| Crystal | Case | Theory | Remark | Result |
|---|---|---|---|---|
| shorted capacitor of wurtzite Al0.67Sc0.33N (0001) between a platinum (111) bottom electrode and a gold (111) top electrode | 8 cation planes thick, ordered alloy with zigzag chains of the rarer cation, fcc Pt and fcc Au strained to fit the film, abrupt single-domain model, at the top electrode | spin-polarized r²SCAN+rVV10 on geometries relaxed without spin | the same calculation in r2SCAN+rVV10 missed its lab check; includes any change in the interface's bonding | change in electron Schottky barrier height on polarization reversal (P away from minus toward the electrode) 0.86 eV |
| TaN/o-Hf0.5Zr0.5O2/TaN stack in short circuit ((001)-oriented Pca2_1 film, Ta-terminated (111) electrodes) | 8 cation planes thick, ordered alloy, rock-salt TaN strained to fit the film, abrupt single-domain model, polarization counted from cubic fluorite, with 1/2 F added for each outermost cation at its top interface, at the bottom electrode | TASK on r²SCAN+rVV10 geometries | the same calculation in r2SCAN+rVV10 missed its lab check; an electrode reconstructed; includes any change in the interface's bonding | change in electron Schottky barrier height on polarization reversal (P away from minus toward the electrode) -0.86 eV |
| a shorted capacitor of polar (Pca21) HfO2 (111) between Cr(111) electrodes | 6 cation planes thick, bcc Cr strained to fit the film, abrupt single-domain model, polarization counted from cubic fluorite | PBEsol with a finer k-mesh on r²SCAN+rVV10 geometries | the same calculation in r2SCAN+rVV10 missed its lab check; the electrode is strained by up to 5.6%; sensitive to spin; includes any change in the interface's bonding | change in electron Schottky barrier height on polarization reversal (P away from minus toward the electrode) -0.41 eV |
| shorted capacitor of polar (Pca21) Hf0.5Zr0.5O2 (001) on Ti-ended TiN(111) and under RuAl(110) | 8 cation planes thick, ordered alloy, rock-salt TiN and CsCl-type RuAl strained to fit the film, abrupt single-domain model, polarization counted from cubic fluorite, at the top electrode | PBEsol with a finer k-mesh on r²SCAN+rVV10 geometries | the same calculation in r2SCAN+rVV10 missed its lab check; includes any change in the interface's bonding | change in electron Schottky barrier height on polarization reversal (P away from minus toward the electrode) -0.31 eV |
| Mo/o-HfO2/Mo stack in short circuit ((001)-oriented Pca2_1 film, (110)-oriented metal) | monodomain film of 8 cation layers, body-centered cubic molybdenum strained to match it, abrupt interfaces, cubic fluorite as the nonpolar reference | LDA on r²SCAN+rVV10 geometries | the same calculation in r2SCAN+rVV10 missed its lab check; includes any change in the interface's bonding | change in electron Schottky barrier height on polarization reversal (P away from minus toward the electrode) -0.42 eV |
| Au(111)/w-Zn0.67Mg0.33O(0001)/Au(111) capacitor in short circuit | thickness 8 cation planes, cation-ordered alloy (zigzag chains of the less abundant cation), fcc-Au strained in plane to the ferroelectric, atomically sharp interfaces, monodomain | RPBE on r²SCAN+rVV10 geometries | the same calculation in r2SCAN+rVV10 missed its lab check; an electrode reconstructed; includes any change in the interface's bonding | change in electron Schottky barrier height on polarization reversal (P away from minus toward the electrode) 0.54 eV |
| short-circuited ZrB2/wz-Ga0.67Sc0.33N/ZrB2 heterostructure (Zr-terminated electrodes, all layers (0001)-oriented) | 8 cation layers, chemically ordered alloy with zigzag chains of the minority cation, AlB2-structured ZrB2 strained to fit the film, single ferroelectric domain | PBEsol on r²SCAN+rVV10 geometries | the same calculation in r2SCAN+rVV10 missed its lab check; an interface reacted; carriers spilled into the film in r2SCAN+rVV10, so barriers and fields reflect a pinned band edge, not the interface; includes any change in the interface's bonding | change in electron Schottky barrier height on polarization reversal (P away from minus toward the electrode) -1.71 eV |
| shorted Hf0.5Zr0.5O2-based FeCAP (Pca21 phase, (111) orientation) with Pt(111) electrodes | 6 cation planes thick, ordered alloy, fcc Pt strained to fit the film, abrupt single-domain model, polarization counted from cubic fluorite, with 1 O added for each outermost cation at its top interface, at the top electrode | PBEsol on r²SCAN+rVV10 geometries | the same calculation in r2SCAN+rVV10 missed its lab check; an electrode reconstructed; includes any change in the interface's bonding | change in electron Schottky barrier height on polarization reversal (P away from minus toward the electrode) -0.26 eV |
| a shorted capacitor of wurtzite Al0.86Sc0.14N (0001) between Mo-ended MoN(0001) electrodes | 8 cation planes thick, ordered alloy with zigzag chains of the rarer cation, NiAs-type MoN strained to fit the film, abrupt single-domain model | TASK on r²SCAN+rVV10 geometries | the same calculation in r2SCAN+rVV10 missed its lab check; includes any change in the interface's bonding | change in electron Schottky barrier height on polarization reversal (P away from minus toward the electrode) -0.63 eV |
| a shorted capacitor of wurtzite Al0.67Sc0.33N (0001) on Pt(111) and under Zr-ended ZrN(111) | 8 cation planes thick, ordered alloy with zigzag chains of the rarer cation, fcc Pt and rock-salt ZrN strained to fit the film, abrupt single-domain model, at the top electrode | RPBE on r²SCAN+rVV10 geometries | the same calculation in r2SCAN+rVV10 missed its lab check; includes any change in the interface's bonding | change in electron Schottky barrier height on polarization reversal (P away from minus toward the electrode) 0.57 eV |
| short-circuited ZrN(111)/Zn0.67Mg0.33O(0001)/ZrN(111) capacitor with a wurtzite film and N-terminated electrodes | ferroelectric: 8 cation layers, single domain, ordering: zigzag minority-cation chains, electrodes: rock-salt ZrN strained to the ferroelectric, interfaces: abrupt | r²SCAN+rVV10 | this method missed its lab check; an electrode reconstructed; a band edge is near the Fermi level in r2SCAN+rVV10, so carriers may spill into the film; includes any change in the interface's bonding | change in electron Schottky barrier height on polarization reversal (P away from minus toward the electrode) 0.63 eV; effective electrode screening length (λ_eff) 0.035 angstrom |
| W/o-HfO2/W stack in short circuit ((001)-oriented Pca2_1 film, (110)-oriented metal) | 8 cation planes thick, bcc W strained to fit the film, abrupt single-domain model, polarization counted from cubic fluorite, with 1 O removed for each outermost cation at its top interface, at the bottom electrode | PBEsol with a finer k-mesh on r²SCAN+rVV10 geometries | the same calculation in r2SCAN+rVV10 missed its lab check; includes any change in the interface's bonding | change in electron Schottky barrier height on polarization reversal (P away from minus toward the electrode) -0.66 eV |
| metal-ferroelectric-metal stack of (001)-oriented Pca2_1 HfO2 and Ni-terminated NiSi2(001) at zero bias | 8-cation-layer film, CaF2-type NiSi2 electrodes strained to the film's lattice, monodomain, sharp interfaces, polarization referenced to the cubic fluorite phase | r²SCAN+rVV10 | this method missed its lab check; the electrode is strained by up to 6.7%; includes any change in the interface's bonding | change in electron Schottky barrier height on polarization reversal (P away from minus toward the electrode) -0.49 eV; effective electrode screening length (λ_eff) -0.036 angstrom |
| a shorted capacitor of wurtzite Al0.67Sc0.33N (0001) between Ti-ended TiN(111) electrodes | 8 cation planes thick, ordered alloy with zigzag chains of the rarer cation, rock-salt TiN strained to fit the film, abrupt single-domain model, with Nb in place of the metal of the electrode's first plane at its top interface, at the top electrode | r²SCAN+rVV10 | this method missed its lab check; the electrode is strained by up to 5.6%; includes any change in the interface's bonding | change in electron Schottky barrier height on polarization reversal (P away from minus toward the electrode) -0.90 eV; effective electrode screening length (λ_eff) -0.035 angstrom |
| a shorted capacitor of tetragonal (P4mm) PbZr0.5Ti0.5O3 (001) between Ag(001) electrodes | 16 cation planes thick, ending in (Zr,Ti)O2 below and PbO above, ordered alloy, fcc Ag strained to fit the film, single domain, at the top electrode | PBEsol on r²SCAN+rVV10 geometries | the same calculation in r2SCAN+rVV10 missed its lab check; sensitive to the k-mesh; an interface reacted; a band edge may be pinned at the Fermi level; includes any change in the interface's bonding | change in electron Schottky barrier height on polarization reversal (P away from minus toward the electrode) 0.31 eV |
| Pt(111)/w-AlN(0001)/Pt(111) capacitor in short circuit | 8 cation planes thick, fcc Pt strained to fit the film, single domain, with 1/3 O added for each outermost cation at its top interface, at the top electrode | LDA on r²SCAN+rVV10 geometries | the same calculation in r2SCAN+rVV10 missed its lab check; an electrode reconstructed; an interface reacted; includes any change in the interface's bonding | change in electron Schottky barrier height on polarization reversal (P away from minus toward the electrode) 1.10 eV |
| W/o-Hf0.5Zr0.5O2/W stack in short circuit ((001)-oriented Pca2_1 film, (110)-oriented metal) | 8 cation planes thick, ordered alloy, bcc W strained to fit the film, abrupt single-domain model, polarization counted from cubic fluorite, with Nb in place of all the outermost cations and 1/2 O added for each outermost cation at its top interface, at the bottom electrode | RPBE on r²SCAN+rVV10 geometries | the same calculation in r2SCAN+rVV10 missed its lab check; includes any change in the interface's bonding | change in electron Schottky barrier height on polarization reversal (P away from minus toward the electrode) -0.48 eV |
| polar o-phase (Pca21) Hf0.5Zr0.5O2(001) with RuAl(110) top and bottom contacts shorted together | 8 cation planes thick, ordered alloy, CsCl-type RuAl strained to fit the film, abrupt single-domain model, polarization counted from cubic fluorite, with 1/2 O removed for each outermost cation at its top interface, at the bottom electrode | RPBE on r²SCAN+rVV10 geometries | the same calculation in r2SCAN+rVV10 missed its lab check; includes any change in the interface's bonding | change in electron Schottky barrier height on polarization reversal (P away from minus toward the electrode) -0.13 eV |
| polar o-phase (Pca21) ZrO2(001) with IrAl(110) top and bottom contacts shorted together | t_FE = 8 cation layers, IrAl (CsCl type) strained to the FE, abrupt interfaces, single domain, P referenced to Fm-3m fluorite | PBEsol on r²SCAN+rVV10 geometries | the same calculation in r2SCAN+rVV10 missed its lab check; includes any change in the interface's bonding | change in electron Schottky barrier height on polarization reversal (P away from minus toward the electrode) -0.39 eV |
| LaNiO3(001)/Pca2_1-HfO2(001)/LaNiO3(001) heterostructure in short circuit with LaO electrode termination at both interfaces | film of 8 cation planes, cubic perovskite LaNiO3 strained to match the film, sharp interfaces with a single domain, polarization referenced to cubic fluorite | spin-polarized r²SCAN+rVV10 on geometries relaxed without spin | the same calculation in r2SCAN+rVV10 missed its lab check; the electrode is strained by up to 6.6%; an electrode reconstructed; includes any change in the interface's bonding | change in electron Schottky barrier height on polarization reversal (P away from minus toward the electrode) 0.34 eV |
| a shorted capacitor of polar (Pca21) HfO2 (001) between N-ended NbN(111) electrodes | 8 cation planes thick, rock-salt NbN strained to fit the film, abrupt single-domain model, polarization counted from cubic fluorite | r²SCAN+rVV10 | this method missed its lab check; an electrode reconstructed; includes any change in the interface's bonding | change in electron Schottky barrier height on polarization reversal (P away from minus toward the electrode) -1.46 eV; effective electrode screening length (λ_eff) -0.093 angstrom |
| short-circuited TaC(111)/Ga0.67Sc0.33N(0001)/TaC(111) capacitor with a wurtzite film and C-terminated electrodes | ferroelectric: 8 cation layers, single domain, ordering: zigzag minority-cation chains, electrodes: rock-salt TaC strained to the ferroelectric, interfaces: abrupt | RPBE on r²SCAN+rVV10 geometries | the same calculation in r2SCAN+rVV10 missed its lab check; includes any change in the interface's bonding | change in electron Schottky barrier height on polarization reversal (P away from minus toward the electrode) -0.30 eV |
| ferroelectric t-PbZr0.5Ti0.5O3(001) (P4mm) between (001)-oriented aluminum plates with no voltage across them | 16 cation planes thick, ending in (Zr,Ti)O2 below and PbO above, ordered alloy, fcc Al strained to fit the film, abrupt single-domain model, at the bottom electrode | LDA on r²SCAN+rVV10 geometries | the same calculation in r2SCAN+rVV10 missed its lab check; an electrode reconstructed; carriers spilled into the film in r2SCAN+rVV10, so barriers and fields reflect a pinned band edge, not the interface; includes any change in the interface's bonding | change in electron Schottky barrier height on polarization reversal (P away from minus toward the electrode) -0.60 eV |
| W/o-ZrO2/W stack in short circuit ((001)-oriented Pca2_1 film, (110)-oriented metal) | 8 cation planes thick, bcc W strained to fit the film, abrupt single-domain model, polarization counted from cubic fluorite, with 1/2 H added for each outermost cation at its top interface, at the bottom electrode | PBEsol on r²SCAN+rVV10 geometries | the same calculation in r2SCAN+rVV10 missed its lab check; includes any change in the interface's bonding | change in electron Schottky barrier height on polarization reversal (P away from minus toward the electrode) -0.32 eV |